Calculated properties

| compound | experiment | method | remark | result |
|---|---|---|---|---|
| dizirconium silicide (101) [I4/mcm]/Te₂SO₇(010) [Pmn2₁] stack | - | r2SCAN+rVV10 with HSE06 band edges | this method failed a lab check: a barrier's change between two metals on one substrate | n-type SBH 1.78 eV; p-type SBH 3.05 eV |
| germanium dioxide/germanium(100) stack | the interface of Ge with GeO2: valence band offset = 3.8 eV (Ge's edge is the higher) | r2SCAN with dielectric-dependent hybrid r2SCAN band edges | a learned potential made the glass; this method missed its lab check | valence band discontinuity (barrier for holes) 4.66 eV; barrier from the valence band of Ge to the conduction band of GeO₂ 2.63 eV |
| niobium iron antimonide (110) [F-43m]/zinc gallate (110) [Fd-3m] heterostructure | - | r2SCAN+rVV10 with HSE06 band edges | - | ΔE_v (NbFeSb relative to ZnGa₂O₄) 3.21 eV; ΔE_c (NbFeSb relative to ZnGa₂O₄) 0.05 eV |
| Fd-3m PrPt2(100) on R-3m CdCN2(01-12) | - | r2SCAN+rVV10 | - | minimum interfacial distance 2.38 Å; interface dipole Δ -1.33 eV |